Computed values

When CrO6S (P4/mmm) is calculated with GGA-PBEsol (remark: doubtful), the volume is 11 Å3/atom.

When La2NiOsRu2 (C2/m) is calculated with r²SCAN, the density of states within about 0.2 eV of the Fermi energy is 0.621 states/eV per atom.

When KNbO4Rb2 (I-42m) is calculated with GGA-PBEsol, the calculated lowest direct band-gap energy E_dir is 3.471 eV.

When Pb5SnS5Se (Pm) (+2% uniaxial strain along [100]) is calculated with HSE, the lattice constant a is 7.506 Å, the unit-cell parameter b is 4.214 Å, the c lattice constant is 10.32 Å, the calculated density is 7.089 g/cm^3, the average nearest-neighbour interatomic distance is 2.828 Å and the smallest first-neighbour distance of selenium is 2.942 Å.